reaction of SiHCl₂CH₃ with HCl to form SiHCl₃ and CH₄ in the gas phase; ωB97X-D3(BJ); molar activation entropy from infinitely separated reactants along the singlet reaction path at 1 bar and 298 K: -147.9 J/(mol K); ΔZPE‡ (singlet, relative to separated reactants): 3.4 kJ/mol
reaction of GeCl₄ with HN(CH₃)₂ to form GeCl₃N(CH₃)₂ and HCl in the gas phase; ωB97X-D3(BJ); molar activation entropy from infinitely separated reactants along the singlet reaction path at 1 bar and 298 K: -167.9 J/(mol K); ΔZPE‡ (singlet, relative to separated reactants): -0.8 kJ/mol
gas-phase oxidative addition Ir(EtCp)(CO) + SiH2Cl2 → Ir(SiH2Cl)(EtCp)Cl(CO); ωB97X-D3(BJ); entropy change from separated reactants to the triplet-path TS at 298 K and 1 bar: -191.2 J/(mol K); ΔZPVE from separated reactants to the transition state on the triplet PES: 1.0 kJ/mol
gas-phase abstraction Ru(EtCp)(dmpd) + F → Ru(cyclo[C(CHCH3)CHCHCHCH])(dmpd) + HF, dmpd: 2,4-dimethylpentadienyl; ωB97X-D3(BJ); entropy of the doublet transition state relative to the separated reactants at 298 K and 1 bar: -119.1 J/(mol K); zero-point vibrational energy contribution to the enthalpy of activation from separated reactants along the doublet path: -14.0 kJ/mol
reaction of SiBr₄ with CH₃SH to form SiBr₃SCH₃ and HBr in the gas phase; ωB97X-D3(BJ); molar activation entropy from infinitely separated reactants along the singlet reaction path at 1 bar and 298 K: -159.0 J/(mol K); ΔZPE‡ (singlet, relative to separated reactants): -1.2 kJ/mol
gas-phase protolysis WH2Cp2 + CH3C(O)OH → WH2(CH3C(O)O)Cp + CpH; ωB97X-D3(BJ); molar activation entropy from infinitely separated reactants along the singlet reaction path at 1 bar and 298 K: -170.2 J/(mol K); ΔZPE‡ (singlet, relative to separated reactants): 0.9 kJ/mol
the gas-phase oxidative addition IrCl3 + CH3OH → IrH(CH3O)Cl3; ωB97X-D3(BJ); entropy change from separated reactants to the triplet-path TS at 298 K and 1 bar: -169.0 J/(mol K); ΔZPVE from separated reactants to the transition state on the triplet PES: -7.3 kJ/mol
ligand redistribution Al(CH₃)₂Cl(g) + SiH₂I₂(g) → Al(CH₃)ClI(g) + SiH₂ICH₃(g); ωB97X-D3(BJ); molar activation entropy from infinitely separated reactants along the singlet reaction path at 1 bar and 298 K: -194.6 J/(mol K); ΔZPE‡ (singlet, relative to separated reactants): 6.7 kJ/mol
the gas-phase oxidative addition Rh(C2H4)(acac) + HF → RhH(C2H4)(acac)F, acac: acetylacetonate; ωB97X-D3(BJ); molar activation entropy from infinitely separated reactants along the singlet reaction path at 1 bar and 298 K: -143.4 J/(mol K); ΔZPE‡ (singlet, relative to separated reactants): 0.4 kJ/mol
the gas-phase ligand exchange TiH3Cl + SiH4 → TiH4 + SiH3Cl; ωB97X-D3(BJ); molar activation entropy from infinitely separated reactants along the singlet reaction path at 1 bar and 298 K: -139.5 J/(mol K); ΔZPE‡ (singlet, relative to separated reactants): 8.6 kJ/mol
the gas-phase ligand exchange GeH2(CH2CH3)2 + Zn(C2H5)2 → GeH(CH2CH3)3 + ZnH(C2H5); ωB97X-D3(BJ); molar activation entropy from infinitely separated reactants along the singlet reaction path at 1 bar and 298 K: -197.5 J/(mol K); ΔZPE‡ (singlet, relative to separated reactants): 1.8 kJ/mol
ligand redistribution AlH(C₂H₅)₂(g) + SiH₄(g) → AlH₂(C₂H₅)(g) + SiH₃CH₂CH₃(g); ωB97X-D3(BJ); molar activation entropy from infinitely separated reactants along the singlet reaction path at 1 bar and 298 K: -171.2 J/(mol K); ΔZPE‡ (singlet, relative to separated reactants): 14.5 kJ/mol
gas-phase abstraction Ru(CH2CHCHCH2)(PhEt) + F → Ru(cyclo[C(CHCH₃)CHCHCHCHCH])(CH₂CHCHCH₂) + HF, PhEt: ethylbenzene; ωB97X-D3(BJ); entropy of the doublet transition state relative to the separated reactants at 298 K and 1 bar: -122.3 J/(mol K); zero-point vibrational energy contribution to the enthalpy of activation from separated reactants along the doublet path: -12.5 kJ/mol
the gas-phase protolysis Sc(Me-amd)Cp2 + CH3OH → Sc(Me-amd)(CH3O)Cp + CpH, Me-amd: N,N'-dimethylacetamidinate; ωB97X-D3(BJ); molar activation entropy from infinitely separated reactants along the singlet reaction path at 1 bar and 298 K: -178.5 J/(mol K); ΔZPE‡ (singlet, relative to separated reactants): -9.7 kJ/mol
gas-phase protolysis NiCp(NO) + HCOOH → Ni(HCOO)(NO) + CpH; ωB97X-D3(BJ) (remark: spin-contaminated); molar activation entropy from infinitely separated reactants along the singlet reaction path at 1 bar and 298 K: -141.9 J/(mol K); ΔZPE‡ (singlet, relative to separated reactants): -15.0 kJ/mol
the gas-phase reaction Si(OMe)4 → SiH(OMe)3 + HCHO; PBE0-D3(BJ) (remark: not checked against measurements); entropy of activation at 298 K and 1 bar (one step): -16 J/(mol K)
gas-phase oxidative addition of HBr to CuCl to form CuHBrCl; ωB97X-D3(BJ); entropy change from separated reactants to the triplet-path TS at 298 K and 1 bar: -97.0 J/(mol K); ΔZPVE from separated reactants to the transition state on the triplet PES: -2.7 kJ/mol
reaction Rh(acac) + HF → RhH(acac)F in the gas phase, acac: acetylacetonate; ωB97X-D3(BJ) (remark: a ground state's spin is unsure); molar activation entropy from infinitely separated reactants along the singlet reaction path at 1 bar and 298 K: -151.3 J/(mol K); ΔZPE‡ (singlet, relative to separated reactants): 0.0 kJ/mol
gas-phase oxidative addition of CH₃OH to CuI to form CuH(CH₃O)I; ωB97X-D3(BJ); entropy change from separated reactants to the triplet-path TS at 298 K and 1 bar: -122.2 J/(mol K); ΔZPVE from separated reactants to the transition state on the triplet PES: -16.1 kJ/mol
the gas-phase protolysis Pt(CH3)CpF2 + HF → PtCpF3 + CH4; ωB97X-D3(BJ); molar activation entropy from infinitely separated reactants along the singlet reaction path at 1 bar and 298 K: -136.6 J/(mol K); ΔZPE‡ (singlet, relative to separated reactants): 2.0 kJ/mol
the gas-phase protolysis Al(CH3)2Cl + (CH3)3CNH2 → Al((CH3)3CNH)(CH3)Cl + CH4; ωB97X-D3(BJ); molar activation entropy from infinitely separated reactants along the singlet reaction path at 1 bar and 298 K: -185.2 J/(mol K); ΔZPE‡ (singlet, relative to separated reactants): -4.5 kJ/mol
Sc(N(CH₃)₂)3 + CH₃ → Sc(CH₃NCH₂)(N(CH₃)₂)2 + CH₄ in the gas phase; ωB97X-D3(BJ); entropy of the doublet transition state relative to the separated reactants at 298 K and 1 bar: -132.9 J/(mol K); zero-point vibrational energy contribution to the enthalpy of activation from separated reactants along the doublet path: 0.2 kJ/mol
gas-phase oxidative addition Cu(hfac) + N2H4 → Cu(hfac)(NH2)2, hfac: hexafluoroacetylacetonate; ωB97X-D3(BJ) (remark: spin-contaminated); molar activation entropy from infinitely separated reactants along the singlet reaction path at 1 bar and 298 K: -161.9 J/(mol K); ΔZPE‡ (singlet, relative to separated reactants): -5.4 kJ/mol
gas-phase reaction HfCpCl3 + Si(OH)(OSiH3)3 → Hf(OH)Cl3 + Si(OSiH3)3(cyclo[CHCHCHCHCH]), second reactant: a molecular model of a lone silanol; surface modeled: silica; ωB97X-D3(BJ) (remark: another of the model's groups binds in the highest saddle, which may lie too low); molar activation entropy from infinitely separated reactants along the singlet reaction path at 1 bar and 298 K: -265.2 J/(mol K); ΔZPE‡ (singlet, relative to separated reactants): 4.7 kJ/mol